* NbTi2SiC4 (11-20) surface in P3m1, no. 156, 6.5 Å film: rMS-RPBEl N(E) within ~0.2 eV of EF 0.382 states/eV per atom
* Ag2CdSiS2Se2 in Fmm2, no. 42: PBEsol directionally averaged hole effective mass (harmonic mean) 0.631 m_e, arithmetic mean of the Voigt and Reuss shear moduli 16.78 GPa, modulus of elasticity (Hill average) 46.23 GPa, Poisson's ratio (Voigt–Reuss–Hill average) 0.378, speed of sound (longitudinal, polycrystalline) 4.059 km s⁻¹
* A-type holmium oxide (0001) surface, 11.5 Å film: MACE-MPA-0 (machine-learned potential) (remark: not the ground state) surface energy γ 0.86 J/m2
* TiFeP (001) surface in Pnma, no. 62, 13.4 Å film: r2SCAN (remark: doubtful) surface energy γ 2.14 J/m2
* TiRuIrAl in F-43m, no. 216: HSE12s calculated band gap 1.02 eV
* Co2Ni2GeSi3 in Fmm2, (110) surface, 11.0 Å film: LDA (remark: doubtful) electron work function 5.01 eV
* Ta8V in I4/mmm, no. 139: HSE06 N(E) within ~0.2 eV of EF 1.146 states/eV per atom
* Ag4Cu in P4/mmm, (110) surface, 8.0 Å film: LDA (remark: doubtful: it includes the strain energy of another functional's geometry) surface energy γ 1.51 J/m2